Simulation summary

Crystal & Symmetry & Method & Modulus of rigidity [GPa] & Elastic modulus (E) [GPa] & Poisson's ratio (μ) & Calculated density [g/cm^3] & B [GPa] & Universal elastic anisotropy index \\
\hline
Cu3 In1 Sn4 Sr2 & P$\bar{4}$m2 & DFT-r2SCAN & 26.1 & 68.4 & 0.31 & 6.74 & 60.0 & 0.10 \\
As2 Pd2 Sm1 & I4/mmm & DFT-r2SCAN & 34.2 & 93.4 & 0.37 & 9.08 & 116 & 0.26 \\